Simulation summary

r2SCAN gives Hf2CuB2 (Cmmm) an unscreened plasma energy of the conduction electrons of 4.59 eV, a lowest principal unscreened plasma frequency of 4.20 eV, a lowest plasmon energy of 19.79 eV, an absorptance averaged over the solar spectrum in the opaque limit of 49 %, a luminous transmittance T_lum for a 10 nm thin film of 38 % and a bandwidth of hyperbolic dispersion of 0.00 eV. HSE06 gives Mo₂TeSe₂S (P3m1, no. 156) a calculated electronic band gap of 0.00 eV. HSE06 gives CaMgP2Se6 (R3) a calculated electronic band gap of 3.08 eV. HSE06 gives K2ZrS3 (Cmcm) a calculated direct gap E_g^dir of 2.49 eV and a calculated E_g^SOC of 2.49 eV. r2SCAN predicts that the 193Ir nuclear gamma resonance (NGR) spectrum of Ir₂Ni (Cm, no. 8) has a mean isomer shift δ with respect to metallic iridium of 0.41 mm/s. r2SCAN gives Ni₇P₃ (R3̄, no. 148) a formation energy per atom of -0.46 eV per atom. r2SCAN gives IrSrGe₂Si (I4mm, no. 107) an unscreened plasma frequency of 4.36 eV, a Fermi-surface rms average of v_F of 6.60 ×10⁵ m/s, a product of electrical resistivity ρ and carrier mean free path λ of 18.0 ×10⁻¹⁶ Ω m², a ħω_p,min of 3.97 eV, a largest principal value of ω_p of 5.05 eV and a resistivity scaling figure of merit ρλ for the best axis of 13.0 ×10⁻¹⁶ Ω m². r²SCAN+rVV10 predicts that K₆BrCl₅ (C2/m, no. 12) has a minimum K–Cl interatomic distance of 3.07 Å and a minimum K–Br interatomic distance of 3.21 Å. r2SCAN predicts that SnIrRhZr (I4̄m2, no. 119) has a worst-axis resistivity scaling figure of merit ρ_0 × λ of 81.4 ×10⁻¹⁶ Ω m². r2SCAN predicts that Cs2SnGe3O9 (P63/m) has a conduction-band density-of-states effective mass of 0.39 m_e, a N_c at 300 K of 6e+18 cm^-3, a spacing of the two lowest CBs of 1.81 eV, a hole effective mass m_p* of 4.0 m_e, an effective hole mass for density of states calculations of 7.7 m_e and an effective density of states for holes at T = 300 K of 5.4e+20 cm^-3. r2SCAN gives Ga₄Pt₄Pd₅ (I4/m, no. 87) an unscreened plasma frequency of 4.44 eV, a Fermi-surface rms average of v_F of 5.56 ×10⁵ m/s, a product of electrical resistivity ρ and carrier mean free path λ of 15.4 ×10⁻¹⁶ Ω m², a ħω_p,min of 4.38 eV, a largest principal value of ω_p of 4.55 eV and a resistivity scaling figure of merit ρλ for the best axis of 13.6 ×10⁻¹⁶ Ω m². r2SCAN gives SnIn₃Ag₃S₈ (R3̄m, no. 166) a conduction-band density-of-states effective mass of 0.72 m_e, a N_c at 300 K of 1.5e+19 cm^-3, a spacing of the two lowest CBs of 0.00 eV, a hole effective mass m_p* of 0.66 m_e, an effective hole mass for density of states calculations of 3.8 m_e and an effective density of states for holes at T = 300 K of 1.9e+20 cm^-3. r2SCAN gives Bi₂PdNiSr (P2₁/m, no. 11) a reflection dip wavelength λ_dip of 500 nm and a reflectance at the dip minimum of 30 %. r2SCAN predicts that PtRh₅Mg₂B₂ (P4/mbm, no. 127) has an ε_2^inter(3 eV) of 12 and an ε_2^inter(5 eV) of 6.5. r²SCAN+rVV10 predicts that C16H15N3OS (P-1) has a conduction-band density-of-states effective mass of 3.1 m_e, a N_c at 300 K of 1.3e+20 cm^-3, a spacing of the two lowest CBs of 0.02 eV, a hole effective mass m_p* of 34 m_e, an effective hole mass for density of states calculations of 15 m_e and an effective density of states for holes at T = 300 K of 1.4e+21 cm^-3. r2SCAN gives Pa₂CeCaO₈ (I4̄m2, no. 119) an electron effective mass of 16.00 m_e.